Computed values

[r²SCAN+D4] RbK3Cu4O4 in Imm2: ΔHf = -1.04 eV/atom